Computed values

Q: What does PBEsol+SOC give for the (110) facet of NaCl-type AmP (film thickness 6.0 Å)?
A: The net magnetization is 2.85 Bohr magnetons per atom.

Q: What does DFT-PBEsol give for Ga substituting for In (site 1 of 3) in CoIn6 (P4/mmm) (1 in 24)?
A: The density of states within about 0.4 eV of the Fermi energy is 0.605 states/eV per atom.

Task: estimate the DFT-PBEsol result for a thin film exposing the (11-20) face of NiCoIn2Sb2 (≈9-Å-thick layer, film plane {110} in the underlying cubic frame, outermost Co exchanged for Cu) (remark: doubtful).
Answer: WF 4.39 eV

Q: What does r2SCAN+SOC give for the (0001) facet of Sn2Ta (P6_222, #180) (film thickness 12.3 Å)?
A: The density of states within about 0.2 eV of the Fermi energy is 0.699 states/eV per atom.

Task: estimate the hybrid DFT (HSE06) result for neutral interstitial B (B(i)) in Pd7Rh (Fm-3m, #225) (Rh-rich case, periodic cell with 32 atoms) (remark: doubtful: it includes the strain energy of another functional's geometry).
Answer: E_f -1.69 eV

Task: estimate the DFT (LDA) result for PrTiGe (P4/nmm).
Answer: density of states within about 0.2 eV of the Fermi energy 4.149 states/eV per atom, spin polarization near EF 72.47 % and highest spin magnetic moment among all atomic sites 2.033 Bohr magnetons

Q: What does DFT-PBEsol give for neutral interstitial Ni (Ni(i)) in Ni5Ge3 (P6_3/mcm, #193) (Ni-rich case, periodic cell with 32 atoms)?
A: The E_f is -0.14 eV.

Q: What does hybrid DFT (HSE06) give for the (110) surface of LaHfRh2 (P4/mmm) (4.6 Å film)?
A: The WF is 3.20 eV.

Task: estimate the PET-OMAD-S+D3(BJ) (machine-learned potential) result for a nanosheet of Al2Si2P3Br3 (P31m, #157) (2-layer).
Answer: cleavage energy 0.42 J/m²

Task: estimate the DFT-PBEsol result for a sheet of In2GaTeSe2 (remark: doubtful).
Answer: ionization potential 5.44 eV

Q: What does r2SCAN+SOC give for HfSc2N2 (R-3m, #166)?
A: The density of states within about 0.4 eV of the Fermi energy is 0.527 states/eV per atom.

Q: What does DFT (LDA) give for Ti3Co2Cu (P4/mmm)?
A: The calculated electronic band gap is 0.00 eV.

Q: What does DFT (r2SCAN) give for a neutral Mg vacancy defect (Vac(Mg)) in ZnCdMgSe3 (Cm, #8) (36-atom cell, chemical potentials of the pure elements)?
A: The E_f is 5.32 eV.

Task: estimate the PBEsol+DMFT result for TmCo2B2C (I4/mmm).
Answer: maximum long-time d-shell magnetic moment in the paramagnetic phase 0.238 Bohr magnetons, largest instantaneous d-shell magnetic moment 1.434 Bohr magnetons and effective mass enhancement 1.400

Task: estimate the hybrid DFT (HSE06) result for a neutral Mg vacancy defect (Vac(Mg)) in NiRh2MgN (P4/mmm, #123) (30-atom cell, chemical potentials of the pure elements) (remark: doubtful: it includes the strain energy of another functional's geometry).
Answer: E_f 2.82 eV

Q: What does MACE-MPA-0 (machine-learned potential) give for PtTa5 (Cmmm, #65)?
A: The arithmetic mean of the Voigt and Reuss shear moduli is 61.54 GPa, the Young's modulus E in the Hill approximation is 169.1 GPa, the Poisson's ratio (Voigt–Reuss–Hill average) is 0.374, the longitudinal wave velocity of the polycrystalline aggregate is 4.231 km s⁻¹, the isotropic aggregate VS is 1.897 km s⁻¹ and the θD^el is 244.0 K.